First-principles data

bare (110) face of tungsten, reaction SiMe3(NEt2) → SiMe3* + NEt2* (SiMe3(NEt2) = (diethylamino)trimethylsilane), 1.13 nm² of surface per supercell
functional: rev-vdW-DF2//r2SCAN+rVV10
remark: not checked against measurements
reaction energy (from the separated reactants to the adsorbed products, with the surface annealed): -2.09 eV

the gas-phase addition RuOF4 + H2O → Ru(OH)2F4
functional: ωB97M-V//ωB97X-D3(BJ)
remark: not checked against measurements; spin-contaminated
activation enthalpy at 298 K (from separated reactants, triplet path): 109.1 kJ/mol

gaseous MnOBr, name: bromooxomanganese
functional: CCSD(T)//ωB97X-D3(BJ)
remark: not checked against measurements
vertical ionization energy: 10.35 eV
adiabatic ionization energy (the cation is rearranged): 9.50 eV
vertical electron affinity: 2.70 eV
adiabatic electron affinity: 2.84 eV
anion vertical detachment energy: 2.97 eV

hydroxylated (-111) surface of monoclinic HfO2 with 2.3 terminal and 2.3 bridging OH groups per nm², surface O atom (bonded to 3 Hf, and to W of the adsorbate; 1.1 Å below the adsorbate-free surface's top heavy atom) beside the adsorbed product of the step O-H* + WF6 → O-WF5* + HF, coverage 0.76 × 10¹⁴ cm⁻²
functional: PBEsol ΔSCF on r2SCAN+rVV10 geometries
remark: its lab check passed, but had no case like this; the product may have lower forms
core-level O 1s binding energy (from the vacuum level of the adsorbate-free surface, calibrated to one measured line): 536.21 eV
core-level O 1s binding-energy shift (relative to the substrate's own line): 0.86 eV

Ir(CH2CHCH2)(CH2CHCH) adsorbed on Al/Ir-terminated IrAl(110)
functional: rev-vdW-DF2
net Bader charge on the adsorbate: -1.04 e
work function change on adsorption (one adsorbate per 1.02 nm²): -1.00 eV
highest harmonic wavenumber of the adsorbate: 3118 cm-1

amorphous In-Ga-Zn oxide (In:Ga:Zn = 2:1:2), O atom (bonded to 1 In and 2 Zn; 3.71 Å from the defect) at an O vacancy (charge 0; the missing O was bonded to 1 In and 3 Zn; nearest metals Zn at 1.5 Å, Zn at 1.6 Å, In at 2.0 Å, Zn at 3.1 Å and Ga at 3.6 Å)
functional: LAK on r2SCAN geometries
remark: such values missed their lab check; a learned potential made the glass
quadrupole coupling C_Q of ¹⁷O: 4.83 MHz

amorphous Ga2O3, O atom (neighbours Ga at 1.84 Å (which has 5 O), Ga at 1.93 Å (6 O), Ga at 2.12 Å (5 O), Ga at 2.15 Å (5 O)), pristine, quenched model 1
functional: LAK ΔSCF on r2SCAN geometries
remark: not checked against measurements; a learned potential made the glass
core-level O 1s binding-energy shift (relative to its element's mean in the defect-free film): -0.24 eV

borophosphosilicate glass with three B and two P to 14 Si (modelled as Si28B6P4O75), reaction P-O + HF → P-F + H-O of one molecule with one P-O bond, at one 1.56 Å bond picked as typical, with the attacked P bonded to 4 O, and the leaving O to 1 P and 1 Si at an angle of 151° to the bond
functional: rev-vdW-DF2 on r2SCAN+rVV10 geometries
remark: not checked against measurements; the glass is a bond-switching model
energy of the molecule beside the bond before it reacts (relative to the free gas and the empty glass): -0.47 eV

hcp Ru(0001) / fluorite PtAl2(110) junction, lowest layer listed first, 15 and 4 surface cells matched, strain within 1.5%, close-packed rows parallel
functional: r2SCAN + Landauer transport
remark: this method missed its lab check on sharp joins of pure metals; an idealized interface; a lower structure may exist
specific resistance: 1.58 fΩ m²
mean electron reflection probability (incident from the lower Ru): 75.3 %
mean electron reflection probability (incident from the upper PtAl2): 55.0 %
Landauer conductance per area: 0.4118 ×10¹⁵ S/m²

*C2H5 + *O → *C2H4 + *OH on Rh(211)
functional: RPBE//rev-vdW-DF2
activation barrier from the separately adsorbed reactants: 1.35 eV

hexagonal GaN, substitutional antimony on the nitrogen site, μ_tot(q = +2) = 2 μB, μ_tot(q = +1) = 1 μB
functional: DFT (r2SCAN)
remark: the spin is unsure; from an extrapolated curve; such barriers missed their lab check, and real ones can be far lower
classical capture barrier from the configuration-coordinate curves (electron capture at charge +2): 1.73 eV

reaction Ru(CH2CHCH2)(CH2CCH2)(cod)* → Ru(CH2CHCH2)(cod)* + CH2CCH2* on Ru(0001), cod: 1,5-cyclooctadiene
functional: harmonic transition-state theory on r2SCAN+rVV10//rev-vdW-DF2
remark: the same calculation in rev-vdW-DF2 missed its lab check on barriers; a bond is so stretched that an adsorbate may be little more than its pieces; the barrier may be far too high, as the path may not begin at the reactant's lowest pose
log10 of the forward rate constant in s⁻¹ (200 °C): 6.7
log10 of the forward rate constant in s⁻¹ (300 °C): 7.8
log10 of the forward rate constant in s⁻¹ (400 °C): 8.5